DFT results

monolayer of MoS2 to which 1.4 F per nm² have been added, recoil ejection of SF2 from the surface, kick along the outward normal to the group SF2 as a whole, which has 3 S-Mo bonds to the surface and whose S lies 1.35 Å below the highest atom, 1.40 nm² cell at 0 K, one trajectory after a recoil of 2.554 eV | r2SCAN molecular dynamics (remark: may be off, as the trajectory didn't conserve energy well) | magnetization integrated over the atomic spheres of the SF2 at 24.39 fs: 0.00 μ_B | magnetization integrated over the atomic spheres of the SF2 at 83.23 fs: 0.02 μ_B | magnetization integrated over the atomic spheres of the SF2 at 151.88 fs: 0.00 μ_B | magnetization integrated over the atomic spheres of the SF2 at 204.19 fs: 0.00 μ_B